Simulation summary

Within PET-OMat-S (machine-learned potential), Cu3AuAg (C2/c, No. 15) is found to have an enthalpy of formation of 0.0 eV/atom. PdNiO2 (R-3m) (-1% biaxial strain in the (0001) plane) was studied in DFT-HSE06 (remark: without LO-TO splitting), where its ω_max(Γ) equals 644 1/cm. CdZn6S7 (R3m) was studied in PET-MAD-S 1.6+D3(BJ) (machine-learned potential), where its enthalpy of formation equals -1.0 eV/atom. Within DFT-HSE06, TiO (P-62m) (-1.6% biaxial strain in the (10-10) plane) is found to have a lowest q = 0 optical phonon frequency ν_opt (minus sign if imaginary) of 266.2 1/cm. Within GFN1-xTB (tight binding), GaAl5SbAs5 (P3m1, No. 156) (-1.5% biaxial strain in the (0001) plane) is found to have a lowest q = 0 optical phonon frequency ν_opt (minus sign if imaginary) of -37.29 1/cm. HfTi2Ru3Fe3Ge3 (Imm2) was studied in DFT-r2SCAN, where its hole conductivity effective mass (directional harmonic mean) equals 0.233 m_0, its highest Gamma-point phonon wavenumber of the calculated cell equals 309.9 1/cm and its energy relative to the composition-weighted average of TiRuFeGe and HfRuFeGe in their F-43m forms equals 7.264 meV per atom. Within rVV10, ordered SiTe1.5S0.5 (Cm, No. 8) is found to have a cell volume per atom of 33 Å3/atom. Within N12, PdPtAgZn (I4/mmm, No. 139) is found to have an enthalpy of formation of -0.4 eV/atom.